DFT results

SrMg2P2 in P-3m1 was studied in DFT (r2SCAN), where its V/N equals 23.2 Å^3/atom.
a Na4TlI5(010) slab in Immm (film thickness 9.9 Å) was studied in HISS+SOC, where its computed E_gap equals 3.79 eV.
Within DFT (LDA), RuZn6 in Fm-3m is found to have a DOS within ~0.4 eV of EF of 0.335 states/eV per atom.
Within TM, AgSn2Sb3 in Cc is found to have a DOS within ~0.4 eV of EF of 0.166 states/eV per atom.
Within DFT (PBEsol), V2MoGe6 in C222 is found to have a lowest q = 0 optical phonon frequency ν_opt (minus sign if imaginary) of 112.0 cm-1.
Within DFT (PBEsol), a neutral S vacancy (site 2 of 2) in RbKSc2S4 in P-6m2 (32-atom cell) (remark: doubtful) is found to have a computed maximum bandgap in the neighbourhood of the Fermi energy of 1.251 eV.
A Mn_{W}[0] center in WMnFeAl in F-43m (simulation box of 32 atoms) was studied in DFT (r2SCAN) (remark: doubtful: the run may have ended in a false, metastable or unconverged electronic or spin state), where its average nearest-neighbor outward relaxation at the defect site equals 0.014 angstrom and its maximum atomic displacement in the host lattice equals 0.056 angstrom.
Within hybrid DFT (HSE06), a La6ZnIn5(010) slab in Cmmm (film thickness 16.4 Å) is found to have a computed E_gap of 0.00 eV.
a Cr2FeAl(110) slab in F-43m (film thickness 8.0 Å) was studied in WC (remark: doubtful), where its DOS within ~0.2 eV of EF equals 0.841 states/eV per atom, its spin polarization P close to the Fermi level equals -38.51 % and its highest spin magnetic moment among all atomic sites equals 2.614 μ_B.
A V_{Zn}[0] center in ScCo4Zn in F-43m (24 atoms per supercell, pure elements as reference) was studied in DFT (r2SCAN), where its energy of formation equals 2.12 eV.
Within DFT (r2SCAN), a Cr_{Mn} center in Sc2MnRh5B2 in P4/mbm (1 out of 4) (remark: not the ground state) is found to have a substitution energy E_sub of 1.02 eV.
Within DFT (LDA), Sn2SeSTe2 in Pm (remark: doubtful: it includes the strain energy of another functional's geometry) is found to have an energy of mixing ΔE_mix (reference states: SnSTe and SnSeTe, both in space group P21/m) of 1.881 meV per atom.
Within DFT (PBEsol), a Mn2FeSn(110) slab in F-43m (film thickness 4.2 Å) is found to have a DOS within ~0.2 eV of EF of 0.983 states/eV per atom, a spin polarization P close to the Fermi level of -29.14 % and a highest spin magnetic moment among all atomic sites of 3.494 μ_B.
The (11-20) surface of Y2PtTe in R-3m (6.1 Å film) was studied in hybrid DFT (HSE06), where its computed E_gap equals 0.18 eV.
Zn2SnSe2S2 in P2 was studied in DFT (r2SCAN), where its V/N equals 23.9 Å^3/atom.
Within hybrid DFT (HSE06), a LaPt2Zn4(100) slab in P42/mnm (film thickness 11.3 Å) (remark: doubtful) is found to have a DOS within ~0.2 eV of EF of 0.503 states/eV per atom.
a ZrRhGa(10-10) slab in P-62m (film thickness 6.2 Å) was studied in DFT (PBEsol), where its work function Φ equals 3.98 eV.
a Hg3Zn2Te5(100) slab in I-4m2 (film thickness 6.7 Å) was studied in DFT (r2SCAN), where its IP equals 5.13 eV.
Na2Sc2TiSn3O12 in R3 was studied in DFT (PBEsol), where its E_f equals -2.43 eV per atom.
Within DFT (r2SCAN), a Cd_{Li} center in Li2LaAlO4 in I-42m (1 out of 8) is found to have a lattice parameter a of 5.234 angstrom, a c of 6.860 angstrom, an average distance from the dopant site to its 4 nearest neighbors of 2.314 angstrom and an atomic volume change ΔΩ/Ω0 of 4.524 %.
Within HSE12s, a PtAl3(010) slab in Pnma (film thickness 11.5 Å) is found to have a work function Φ of 3.84 eV.
Within r²SCAN+rVV10, a Sn_{Bi} center in NaBiTi2O6 in P4mm (1 out of 4) is found to have a total magnetization of the cell of 1 μ_B and a highest spin magnetic moment among all atomic sites of 0.203 μ_B.
W4MoC5 in P-6m2 was studied in PET-OMAD-S (machine-learned potential), where its Hill-averaged shear modulus GH equals 247.1 GPa, its Young's modulus (Voigt–Reuss–Hill average) equals 603.0 GPa, its elastic stiffness c11 equals 633.5 GPa, its elastic stiffness c12 equals 185.7 GPa, its elastic stiffness c13 equals 198.8 GPa and its elastic stiffness c33 equals 824.3 GPa.
Pt substituting for Si in Bi2Si3O9 in P63/m (1 in 6) was studied in DFT (PBEsol), where its computed energy gap between occupied and unoccupied states equals 0.298 eV.
The (100) surface of MgCu2GeSe4 in I-42m (5.7 Å film) was studied in HISS, where its computed E_gap equals 3.26 eV.
Within r²SCAN+SOC, a H_{i}[0] center in V6WMo in Amm2 (simulation box of 32 atoms) is found to have a DOS within ~0.4 eV of EF of 1.152 states/eV per atom.
La2Co3Ir3Rh4 in Imm2 was studied in DFT (PBEsol), where its ρ equals 12.39 g/cm³, its mean nearest-neighbor separation equals 2.599 angstrom, its lattice parameter a equals 8.532 angstrom, its b lattice parameter equals 8.875 angstrom, its c equals 5.107 angstrom and its Ir–neighbour distance averaged over the 8 closest atoms equals 2.591 angstrom.
An O_{i}[0] center in In3Ga2Sb5 in Cm (simulation box of 30 atoms) was studied in DFT (r2SCAN), where its maximum atomic displacement in the host lattice equals 0.511 angstrom.
An Au_{Ca}[0] center in CaPtAuAl2 in P4/nmm (simulation box of 30 atoms) was studied in DFT (PBEsol), where its DOS within ~0.4 eV of EF equals 0.460 states/eV per atom.
Within r²SCAN+rVV10, a Cu2HfS2Se(001) slab in C2/m (film thickness 13.3 Å) (remark: doubtful: it includes the strain energy of another functional's geometry) is found to have an E_surf of 0.57 J/m^2.
Within mTASK, Y3Rh in Pnma is found to have a DOS within ~0.4 eV of EF of 0.885 states/eV per atom.
Within DFT (PBEsol), the (110) surface of Nb2Rh3Zn in P4/mmm (8.1 Å film) is found to have a DOS within ~0.2 eV of EF of 0.874 states/eV per atom.